We ran DFT-LDA on GaBiTe2 in P-1 and found that its mean atomic volume is 29.4 Å³ per atom. We ran WC on TaO2 in P21/c (remark: doubtful: it includes the strain energy of another functional's geometry) and found that its energy relative to the rutile phase is -20.63 meV atom⁻¹. When indium bismuthide (InBi) in P4/mmm (pressurized to 1 GPa) is calculated with DFT (PBEsol) (remark: doubtful), the average Fermi velocity is 8.778 10⁵ m/s. When In2GaTe2S in P4mm is calculated with TM (remark: doubtful: it includes the strain energy of another functional's geometry), the formation energy from the elements is -0.13 eV atom⁻¹. We ran SevenNet-l3i5+D3(BJ) (machine-learned potential) on Cd3Be2Se4Te in Imm2 and found that its formation energy from the elements is -0.54 eV atom⁻¹. When W7Co6 in R-3m (+2.4% biaxial strain in the (10-10) plane, other dimensions held) is calculated with DFT (r2SCAN), the density of states within about 0.4 eV of the Fermi energy is 0.871 states/eV per atom, the strain energy is 31.47 meV atom⁻¹ and the average in-plane normal stress (+ tensile, − compressive) is 15.31 GPa. We ran DFT (r2SCAN) on CsHg2InTe4 in I222 and found that its mean atomic volume is 41.9 Å³ per atom. When VIr3Ga2 in P4/mmm (pressurized to 5 GPa) is calculated with hybrid DFT (HSE06) (remark: doubtful), the C11 is 491.9 GPa.